First-principles data

DFT-r2SCAN predicts that LiV2O4 (Fd-3m) has a ρ_calc of 4.15 g/cm³, a formation energy with respect to competing phases of 12 meV/atom, an E_coh of 5.80 eV atom⁻¹ and a DOS(EF) of 0.15 per eV per atom.